With HSE06 hybrid DFT, we obtain for Sc on Al's site next to a vacancy of Al in wurtzite AlN (P63mc) (charge -1, spin 1, about Cs symmetry, nucleus: Al with 4 N at 1.87 to 1.90 Å, 1.87 Å from the atom with the most spin, mean of 2 alike) (remark: the isotropic part lacks core polarization) an isotropic hyperfine parameter a for ²⁷Al of -14.2 MHz and an axial part b of the aluminum-27 hyperfine interaction (A∥ = A_iso + 2b) of 0.57 MHz.